Q: What does PET-OMAD-S (machine-learned potential) give for hexagonal Nb₂Si (space group P-62m)?
A: The energy of formation is -0.58 eV per atom.

Q: What does DFT-LDA give for MgCdGe2As4 (space group I-4)?
A: The energy of formation is -0.16 eV per atom.

Task: estimate the HSE06 hybrid DFT result for tetragonal Ti₃CuZn₂ (space group P4/mmm).
Answer: energy of formation -0.17 eV per atom

Task: estimate the r2SCAN+D3(BJ) result for monoclinic ScBiAs₂Se₄Te₂ (space group Cm).
Answer: energy of formation -0.55 eV per atom

Task: estimate the MACE-MPA-0 (machine-learned potential) result for orthorhombic HfTi₂Mo (space group Immm).
Answer: energy of formation -0.08 eV per atom

Q: What does r2SCAN meta-GGA give for rhombohedral CaCdO₂ (space group R-3m)?
A: The energy of formation is -2.27 eV per atom.

Task: estimate the BLYP result for rhombohedral Hf₂SbS (space group R3m) (remark: doubtful: it includes the strain energy of another functional's geometry).
Answer: energy of formation -0.69 eV per atom

Q: What does PBEsol+D3(BJ) give for BaCdH2O2F2 (space group Pm) (remark: doubtful: it includes the strain energy of another functional's geometry)?
A: The energy of formation is -2.03 eV per atom.

Task: estimate the PET-MAD-S 1.6+D3(BJ) (machine-learned potential) result for orthorhombic Al₅P₃As₂ (space group Imm2).
Answer: energy of formation -0.66 eV per atom

Task: estimate the WC result for tetragonal Ca₃BN₃ (space group P4/mmm).
Answer: energy of formation -1.19 eV per atom

Task: estimate the WC result for hexagonal TaW₂ReP₄ (space group P-6m2) (remark: doubtful: it includes the strain energy of another functional's geometry).
Answer: energy of formation -0.52 eV per atom

Task: estimate the mBEEF result for trigonal CaZn₂S₂Te (space group P3m1).
Answer: energy of formation -1.08 eV per atom

Q: What does TPSS give for tetragonal WNi₃Zn₂ (space group P4/mmm) (remark: doubtful: it includes the strain energy of another functional's geometry)?
A: The energy of formation is -0.17 eV per atom.

Task: estimate the DFT-LDA result for tetragonal Au₆In (space group P4/mmm).
Answer: energy of formation 0.00 eV per atom

Q: What does r2SCAN meta-GGA give for orthorhombic tungsten triselenide (WSe₃) (space group Pbcm)?
A: The energy of formation is 0.02 eV per atom.

Task: estimate the rVV10 result for trigonal PtVTe₃S (space group P3m1).
Answer: energy of formation -0.41 eV per atom